First-principles data

Formula; Symmetry; System; Functional; Remark; Result
tetragonal CaIrCoSi₂(1 0 0) surface; I4̄m2, #119; thickness t = 5.9 Å; DFT (PBEsol); -; "mean distance to the closest neighbouring atom 2.438 angstrom; vertical distance between the film's topmost and bottommost nuclei 4.181 angstrom; smallest interatomic separation 2.249 angstrom"
RbO₂; -; (100)-cut slab, ca. 10 Å thick, outermost rubidium exchanged for barium; DFT (PBEsol); -; "mean distance to the closest neighbouring atom 1.810 angstrom; thickness d from the bottommost to the topmost atom 8.128 angstrom; distance from a substituted site to the nearest host atom in the film 2.549 angstrom"
tetragonal WCr₈(1 1 0) surface; I4/mmm, #139; thickness t = 12.1 Å; r2SCAN meta-GGA; -; "mean distance to the closest neighbouring atom 2.420 angstrom; vertical distance between the film's topmost and bottommost nuclei 10.17 angstrom; smallest interatomic separation 2.385 angstrom"
YRuSi; Pnma; (010) surface, 6.4 Å film; r2SCAN meta-GGA; -; "mean distance to the closest neighbouring atom 2.545 angstrom; vertical distance between the film's topmost and bottommost nuclei 4.496 angstrom; smallest interatomic separation 2.389 angstrom"
orthorhombic ordered Ta₀.₇₅Nb₀.₂₅P(1 0 0) surface; Imm2, #44; thickness t = 6.6 Å; r2SCAN meta-GGA; -; "mean distance to the closest neighbouring atom 2.465 angstrom; vertical distance between the film's topmost and bottommost nuclei 5.456 angstrom; smallest interatomic separation 2.433 angstrom"
tetragonal K₃VO₄(1 0 0) surface; I4̄2m, #121; thickness t = 5.6 Å; HSE06 hybrid DFT; -; "mean distance to the closest neighbouring atom 2.043 angstrom; vertical distance between the film's topmost and bottommost nuclei 4.886 angstrom; smallest interatomic separation 1.698 angstrom"
Ta3MoAs3P; Cm; (010) surface, 6.7 Å film; r2SCAN meta-GGA; -; "mean distance to the closest neighbouring atom 2.483 angstrom; vertical distance between the film's topmost and bottommost nuclei 5.472 angstrom; smallest interatomic separation 2.363 angstrom"
trigonal Zn₂InSb₂(112̄0) surface; P3̄m1, #164; thickness t = 4.3 Å; r2SCAN meta-GGA; -; "mean distance to the closest neighbouring atom 2.686 angstrom; vertical distance between the film's topmost and bottommost nuclei 2.848 angstrom; smallest interatomic separation 2.571 angstrom"
TiSiSb; -; (100)-cut slab, about 9 Å thick, orientation given in the ordered crystal's axes, with vanadium in place of the outermost titanium; DFT (PBEsol); -; "mean distance to the closest neighbouring atom 2.613 angstrom; thickness d from the bottommost to the topmost atom 7.413 angstrom; distance from a substituted site to the nearest host atom in the film 2.479 angstrom"
ZrTiB4; P6/mmm; (11-20) surface, 6.2 Å film; r2SCAN meta-GGA; -; "mean distance to the closest neighbouring atom 1.961 angstrom; vertical distance between the film's topmost and bottommost nuclei 4.931 angstrom; smallest interatomic separation 1.718 angstrom"
hexagonal Sc₂Se(101̄1) surface; P6₃/mmc, #194; thickness t = 8.9 Å; r2SCAN meta-GGA; -; "mean distance to the closest neighbouring atom 2.676 angstrom; vertical distance between the film's topmost and bottommost nuclei 7.481 angstrom; smallest interatomic separation 2.612 angstrom"
Y₂C; -; (001)-cut slab, ca. 8 Å thick, outermost yttrium exchanged for scandium; DFT (PBEsol); -; "mean distance to the closest neighbouring atom 2.299 angstrom; thickness d from the bottommost to the topmost atom 4.840 angstrom; distance from a substituted site to the nearest host atom in the film 2.206 angstrom"
alpha-Cu₂V₂O₇(0 1 0) surface; -; thickness t = 5.1 Å; HSE06 hybrid DFT; not the ground state; "mean distance to the closest neighbouring atom 1.714 angstrom; vertical distance between the film's topmost and bottommost nuclei 4.127 angstrom; smallest interatomic separation 1.671 angstrom"
BaSe2S; P-421m; (100) surface, 7.1 Å film; HSE06 hybrid DFT; -; "mean distance to the closest neighbouring atom 2.470 angstrom; vertical distance between the film's topmost and bottommost nuclei 6.360 angstrom; smallest interatomic separation 2.198 angstrom"
Sr2LuBiO6; P21/c; (010) surface, 11.9 Å film; HSE06 hybrid DFT; -; "mean distance to the closest neighbouring atom 2.142 angstrom; vertical distance between the film's topmost and bottommost nuclei 10.90 angstrom; smallest interatomic separation 1.988 angstrom"
Co5Ni2; -; (001) film, about 11 Å thick ({210} on the underlying cubic axes), with Fe for the outermost Co; DFT (PBEsol); -; "mean distance to the closest neighbouring atom 2.392 angstrom; thickness d from the bottommost to the topmost atom 9.819 angstrom; distance from a substituted site to the nearest host atom in the film 2.338 angstrom"
orthorhombic CaLaNiCu(0 1 0) surface; Amm2, #38; thickness t = 5.9 Å; r2SCAN meta-GGA; -; "mean distance to the closest neighbouring atom 2.711 angstrom; vertical distance between the film's topmost and bottommost nuclei 4.116 angstrom; smallest interatomic separation 2.460 angstrom"
orthorhombic ordered In₀.₄Ga₀.₆As₀.₂Sb₀.₈(1 0 0) surface; Imm2, #44; thickness t = 6.6 Å; r2SCAN meta-GGA; -; "mean distance to the closest neighbouring atom 2.642 angstrom; vertical distance between the film's topmost and bottommost nuclei 5.082 angstrom; smallest interatomic separation 2.449 angstrom"
cryolite-type Na₃ScF₆(0 0 1) surface; -; thickness t = 16.2 Å; HSE06 hybrid DFT; -; "mean distance to the closest neighbouring atom 2.083 angstrom; vertical distance between the film's topmost and bottommost nuclei 16.03 angstrom; smallest interatomic separation 1.969 angstrom"
rhombohedral CsReCl₆(112̄0) surface; R3̄, #148; thickness t = 14.0 Å; r2SCAN meta-GGA; -; "mean distance to the closest neighbouring atom 2.478 angstrom; vertical distance between the film's topmost and bottommost nuclei 13.26 angstrom; smallest interatomic separation 2.295 angstrom"
orthorhombic Sr₂InAs₂(1 0 0) surface; Cmc2₁, #36; thickness t = 6.5 Å; DFT (PBEsol); -; "mean distance to the closest neighbouring atom 2.822 angstrom; vertical distance between the film's topmost and bottommost nuclei 4.747 angstrom; smallest interatomic separation 2.565 angstrom"
LaYIrGa; -; (010)-cut slab, about 10 Å thick, orientation given in the ordered crystal's axes, with aluminum in place of the outermost gallium; DFT (PBEsol); -; "mean distance to the closest neighbouring atom 2.701 angstrom; thickness d from the bottommost to the topmost atom 8.669 angstrom; distance from a substituted site to the nearest host atom in the film 2.498 angstrom"
inverse Heusler Fe₂CoSi(1 1 0) surface; F4̄3m, #216; thickness t = 3.9 Å; r2SCAN meta-GGA; -; "mean distance to the closest neighbouring atom 2.372 angstrom; vertical distance between the film's topmost and bottommost nuclei 2.295 angstrom; smallest interatomic separation 2.355 angstrom"
tetragonal VW₂Ge₃Si₃(1 1 0) surface; I4mm, #107; thickness t = 9.1 Å; r2SCAN meta-GGA; -; "mean distance to the closest neighbouring atom 2.537 angstrom; vertical distance between the film's topmost and bottommost nuclei 7.316 angstrom; smallest interatomic separation 2.448 angstrom"
hexagonal In₂Se(0001) surface; P6₃/mmc, #194; thickness t = 5.6 Å; r2SCAN meta-GGA; -; "mean distance to the closest neighbouring atom 3.004 angstrom; vertical distance between the film's topmost and bottommost nuclei 3.632 angstrom; smallest interatomic separation 3.004 angstrom"
MoIr2Co; I4/mmm; (100) surface, 7.6 Å film; r2SCAN meta-GGA; -; "mean distance to the closest neighbouring atom 2.591 angstrom; vertical distance between the film's topmost and bottommost nuclei 5.693 angstrom; smallest interatomic separation 2.573 angstrom"
Ti3Mo2Al; P4/mmm; (101) surface, 12.1 Å film; r2SCAN meta-GGA; -; "mean distance to the closest neighbouring atom 2.626 angstrom; vertical distance between the film's topmost and bottommost nuclei 10.68 angstrom; smallest interatomic separation 2.488 angstrom"
MgCd2Hg2Te5; Imm2; (010) surface, 9.2 Å film; HSE06 hybrid DFT; -; "mean distance to the closest neighbouring atom 2.776 angstrom; vertical distance between the film's topmost and bottommost nuclei 7.474 angstrom; smallest interatomic separation 2.739 angstrom"
tetragonal Sr₂MnO₃Cl(1 0 0) surface; P4/nmm, #129; thickness t = 9.6 Å; r2SCAN meta-GGA; -; "mean distance to the closest neighbouring atom 2.248 angstrom; vertical distance between the film's topmost and bottommost nuclei 8.228 angstrom; smallest interatomic separation 1.798 angstrom"
triclinic BaV₂F₁₂; P1, #1; 2D form, 2 ML; r²SCAN+D3(BJ); -; "mean distance to the closest neighbouring atom 1.840 angstrom; thickness d from the bottommost to the topmost atom 17.24 angstrom; average layer spacing d_avg 9.485 angstrom"
monoclinic RuIr₃Co(0 0 1) surface; C2/m, #12; thickness t = 10.1 Å; DFT (PBEsol); -; "mean distance to the closest neighbouring atom 2.569 angstrom; vertical distance between the film's topmost and bottommost nuclei 8.158 angstrom; smallest interatomic separation 2.543 angstrom"
orthorhombic ScAgSe₂(0 0 1) surface; P2₁2₁2₁, #19; thickness t = 13.1 Å; HSE06 hybrid DFT; -; "mean distance to the closest neighbouring atom 2.636 angstrom; vertical distance between the film's topmost and bottommost nuclei 12.69 angstrom; smallest interatomic separation 2.507 angstrom"